According to PBEsol on HSE06 geometries, the Y–Ge complex (Y_Al–Ge_Al) in aluminum nitride (AlN) (charge 0, spin 1/2, about C1 symmetry, nucleus: N with 2 Al at 1.83 to 1.84 Å, 1 Ge at 1.91 Å and 1 Y at 2.19 Å, 1.91 Å from the atom with the most spin) (remark: this charge is never the stable one; the sign means little, as η is near 1) has a quadrupolar coupling constant C_Q for nitrogen-14 of -1.97 MHz.
According to r2SCAN on HSE06 geometries, the O–B complex (O_N–B_N) in hexagonal boron nitride (at the measured lattice, charge 0, spin 1/2, about C1 symmetry, nucleus: N with 3 B at 1.44 to 1.45 Å, 3.27 Å from the atom with the most spin, the higher in isotropic coupling's size of 2 such) has a quadrupolar coupling constant C_Q for nitrogen-14 of -0.06 MHz and a net spin within the atom's Voronoi cell of 0.022 electrons.
According to r2SCAN on HSE06 geometries, the Fe–Be complex (Fe_Ga–Be_Ga) in gallium nitride (GaN) (charge 0, spin 3, about C1 symmetry, nucleus: N with 3 Ga at 1.94 Å, 3.83 Å from the atom with the most spin) (remark: a state with opposed spins is lower; not HSE06's ground state) has a quadrupolar coupling constant C_Q for nitrogen-14 of 4.01 MHz and a net spin within the atom's Voronoi cell of 0.745 electrons.